DFT results

crystal	space group	method	result
Y3Rh2Cu	P-3m1	r2SCAN	density 7.35 g/cm³; energy above competing phases 17 meV/atom; cohesive energy 5.19 eV/atom; states at Fermi level 0.47 per eV per atom
Ruddlesden-Popper Ba<sub>2</sub>ZrO<sub>4</sub>	I4/mmm	r2SCAN	density 6.02 g/cm³; energy above competing phases -9 meV/atom; cohesive energy 6.40 eV/atom
La<sub>2</sub>Ti<sub>2</sub>SiO<sub>9</sub>	C2/m	r2SCAN	density 5.18 g/cm³; energy above competing phases -6 meV/atom; cohesive energy 6.91 eV/atom
CaZrSb	P4/nmm	r2SCAN	density 5.23 g/cm³; energy above competing phases 18 meV/atom; cohesive energy 4.36 eV/atom; states at Fermi level 0.27 per eV per atom